| formula | symmetry | system | functional | remark | result |
|---|---|---|---|---|---|
| MoSSe | P3m1 | -0.75% biaxial strain in the (0001) plane | LDA | - | directionally averaged hole effective mass (harmonic mean) 0.866 m_0 |
| MgZnAsCl | P3m1 | pressurized to 1.5 GPa | LAK | - | volume per atom 23.5 Å³ per atom |
| PtPdSi2 | Pmn21 | - | PBEsol | - | D(E) averaged from about 0.2 eV below to about 0.2 eV above E_F 0.241 states/eV per atom |
| TaHfN | P4/nmm | - | PBE | - | volume per atom 14.6 Å³ per atom |
| Ti4PdPt3Sn4 | P-43m | lattice parameters set to Ti4PdPt3Ge4 values | GLLB-SC | - | average electron effective mass 0.88 m_0 |
| YSc6InN8 | C2/m | +1.6% axial strain in the [001] direction | PBE | - | lattice parameter along the a axis 10.29 Å; b 4.593 Å; unit-cell parameter c 9.306 Å; mass density 4.959 g/cm3; average distance from each atom to its closest neighbor 2.255 Å; minimum first-shell coordination distance d_min of N 2.211 Å |
| Al2ZrO5 | Cmcm | +3% isotropic strain within the (001) plane | rigid-ion Morse (force field) | - | ΔE vs. the undeformed cell 20.17 meV/atom; direction-averaged in-plane stress σ_ip (positive for tension) 9.128 GPa |
| In3GaAs2Sb2 | R3m | - | vdW-DF-cx | - | C44 21.35 GPa |
| Li2TaNbO6 | R3 | +2% axial strain in the [0001] direction | PBEsol | - | mean transverse strain ε_trans -0.549 % |
| MgZnO2 | P3m1 | +4.5% shear deformation between [1-100] and [11-20] | PBE | - | softest optical mode frequency at q = 0 (negative if unstable) 125.5 1/cm |
| ZrCoBi | F-43m | +0.75% uniaxial strain along [110] | B3LYP | - | calculated direct band gap 2.833 eV |
| Ge9Si | I-4m2 | -2.4% isotropic strain within the (001) plane | HSE06 | doubtful: the k-mesh, or the interpolation on it, may be too coarse | calculated direct band gap 1.180 eV |
| Ag2AlInTe4 | I-4 | - | PET-OMat-S (machine-learned potential) | - | softest optical mode frequency at q = 0 (negative if unstable) 29.98 1/cm |
| TiCo | Pm-3m | -0.75% biaxial strain in the (001) plane | LDA | - | net magnetic moment μ 0.00 μ_B/atom |
| Sn2PbSeTe2 | P3m1 | - | PBE | - | volume per atom 32.3 Å³ per atom |
| β-Y2Si2O7 | C2/m | - | PBE | - | average electron effective mass 0.53 m_0 |
| TaNbAs2 | Imm2 | - | PBEsol | - | formation enthalpy -0.62 eV/atom |
| TaWCN | R3m | - | PBEsol | - | formation enthalpy -0.43 eV/atom |
| SiC | Fm-3m | lattice parameters set to GeC values | LDA+SOC | - | D(E) averaged from about 0.2 eV below to about 0.2 eV above E_F 0.345 states/eV per atom; mean carrier speed at the Fermi energy 6.168 10⁵ m/s |
| Mg4Ga2O7 | P63/mmc | - | PBEsol | - | lattice parameter along the a axis 3.231 Å; unit-cell parameter c 32.33 Å; mass density 3.962 g/cm3; average distance from each atom to its closest neighbor 1.959 Å; minimum first-shell coordination distance d_min of Ga 1.865 Å; longest Ga bond length in the first coordination shell 2.093 Å |
| alpha-NiS | - | - | PBE | - | product of resistivity and electron mean free path in the ab plane 15.26 10⁻¹⁶ Ω m²; ρλ along the c-axis 7.261 10⁻¹⁶ Ω m² |
| TaNb5C2N4 | C2/m | +0.8% isotropic strain within the (010) plane | PBE | - | volume per atom 11.1 Å³ per atom |
| LuTa3O9 | P21/m | -2.25% isotropic strain within the (100) plane | r2SCAN | - | longest Lu bond length in the first coordination shell 2.486 Å; lattice strain perpendicular to the (100) planes 1.595 % |
| Mn2NbMoO8 | Pm | - | PET-OMat-S (machine-learned potential) | - | softest optical mode frequency at q = 0 (negative if unstable) 39.43 1/cm |